Computed values

When Gd5V2O12 (C2) is calculated with r²SCAN+U, the electron density of states mass is 6.9 m_e, the effective density of conduction states at 300 K is 4.5e+20 per cm³, the distance to the next conduction band of its spin is 0.01 eV, the distance to the conduction bottom of the other spin is 0.10 eV, the hole mass is 3.4 m_e and the hole density of states mass is 3.9 m_e.
We ran r²SCAN+rVV10 on Cs2MgCd2Se4 (C2/m) and found that its electron density of states mass is 0.23 m_e, its effective density of conduction states at 300 K is 2.8e+18 per cm³, its distance to the next conduction band is 1.07 eV, its hole mass is 1.3 m_e, its hole density of states mass is 3.3 m_e and its effective density of valence states at 300 K is 1.5e+20 per cm³.
When the scandium tantalum vanadium oxide ScTaVO₆ (No. 102) is calculated with r²SCAN+U, the electron density of states mass is 6.0 m_e, the effective density of conduction states at 300 K is 3.7e+20 per cm³, the distance to the next conduction band of its spin is 0.00 eV, the distance to the conduction bottom of the other spin is 0.69 eV, the hole mass is 6.5 m_e and the hole density of states mass is 10 m_e.
We ran r²SCAN+rVV10 on CaKAsI₆ (No. 149) and found that its electron density of states mass is 3.7 m_e, its effective density of conduction states at 300 K is 1.8e+20 per cm³, its distance to the next conduction band is 0.03 eV, its hole mass is 4.5 m_e, its hole density of states mass is 10 m_e and its effective density of valence states at 300 K is 8.4e+20 per cm³.
We ran r2SCAN on In₂SiF₆ (No. 225) and found that its electron density of states mass is 1.3 m_e, its effective density of conduction states at 300 K is 3.8e+19 per cm³, its distance to the next conduction band is 0.93 eV, its hole mass is 4.1 m_e, its hole density of states mass is 19 m_e and its effective density of valence states at 300 K is 2e+21 per cm³.
We ran r²SCAN+rVV10 on Am₂Cs₅S₄ICl₈ (No. 71) and found that its electron density of states mass is 11 m_e, its effective density of conduction states at 300 K is 8.7e+20 per cm³, its distance to the next conduction band of its spin is 0.04 eV, its hole mass is 27 m_e, its hole density of states mass is 15 m_e and its effective density of valence states at 300 K is 1.4e+21 per cm³.
We ran r²SCAN+rVV10 on the radium lanthanum bromide RaLa₂Br₈ (No. 12) and found that its electron density of states mass is 45 m_e, its effective density of conduction states at 300 K is 7.7e+21 per cm³, its distance to the next conduction band is 0.00 eV, its hole mass is 2.4 m_e, its hole density of states mass is 4.9 m_e and its effective density of valence states at 300 K is 2.7e+20 per cm³.
When the thallium lutetium beryllium fluoride TlLuBeF₆ (No. 11) is calculated with r2SCAN, the electron density of states mass is 1.6 m_e, the effective density of conduction states at 300 K is 4.9e+19 per cm³, the distance to the next conduction band is 0.00 eV, the hole mass is 3.0 m_e, the hole density of states mass is 8.1 m_e and the effective density of valence states at 300 K is 5.8e+20 per cm³.
When C₇H₈N₄ (No. 18) is calculated with r²SCAN+rVV10, the electron density of states mass is 1.8 m_e, the effective density of conduction states at 300 K is 6e+19 per cm³, the distance to the next conduction band is 0.16 eV, the hole mass is 7.5 m_e, the hole density of states mass is 10 m_e and the effective density of valence states at 300 K is 8e+20 per cm³.
When the potassium cobalt selenide KCo₂Se₃ (No. 11) is calculated with r2SCAN, the electron density of states mass is 8.0 m_e, the effective density of conduction states at 300 K is 5.6e+20 per cm³, the distance to the next conduction band of its spin is 0.00 eV, the hole mass is 2.0 m_e, the hole density of states mass is 3.4 m_e and the effective density of valence states at 300 K is 1.6e+20 per cm³.
We ran r²SCAN+rVV10 on Rb₂Fr₂OAt₂ (No. 139) and found that its electron density of states mass is 0.27 m_e, its effective density of conduction states at 300 K is 3.6e+18 per cm³, its distance to the next conduction band is 1.02 eV, its hole mass is 2.0 m_e, its hole density of states mass is 6.7 m_e and its effective density of valence states at 300 K is 4.3e+20 per cm³.
When Na₃IrN₆O₁₂ (No. 166) is calculated with r2SCAN, the electron density of states mass is 16 m_e, the effective density of conduction states at 300 K is 1.6e+21 per cm³, the distance to the next conduction band is 0.00 eV, the hole mass is 2.8 m_e, the hole density of states mass is 10 m_e and the effective density of valence states at 300 K is 8.3e+20 per cm³.
When LiFeH₂P₂O₆ (No. 122) is calculated with r²SCAN+U, the electron density of states mass is 23 m_e, the effective density of conduction states at 300 K is 2.8e+21 per cm³, the distance to the next conduction band of its spin is 0.00 eV, the hole mass is 11 m_e, the hole density of states mass is 11 m_e and the effective density of valence states at 300 K is 8.5e+20 per cm³.
When the strontium iridium arsenide SrIr₂As₂ (No. 154) is calculated with r2SCAN, the electron density of states mass is 2.0 m_e, the effective density of conduction states at 300 K is 7.3e+19 per cm³, the distance to the next conduction band is 0.16 eV, the hole mass is 0.58 m_e, the hole density of states mass is 1.9 m_e and the effective density of valence states at 300 K is 6.7e+19 per cm³.
When CsRbNa2Br4 (P2/m) is calculated with r²SCAN+rVV10, the electron density of states mass is 0.36 m_e, the effective density of conduction states at 300 K is 5.5e+18 per cm³, the distance to the next conduction band is 0.86 eV, the hole mass is 2.9 m_e, the hole density of states mass is 3.6 m_e and the effective density of valence states at 300 K is 1.7e+20 per cm³.
We ran r2SCAN on LaSrLiTeO₆ (No. 216) and found that its electron density of states mass is 7.1 m_e, its effective density of conduction states at 300 K is 4.7e+20 per cm³, its distance to the next conduction band is 0.03 eV, its hole mass is 2.0 m_e, its hole density of states mass is 5.9 m_e and its effective density of valence states at 300 K is 3.6e+20 per cm³.